Computed values

Calculations on SrEuAu2Sb2 (space group P-3m1, No. 164) with HSE06 yield a calculated bandgap of 0.0 eV. Calculations on Li2PbTiCl8 (space group P-1, No. 2) with HSE06 yield a calculated bandgap of 2.5 eV.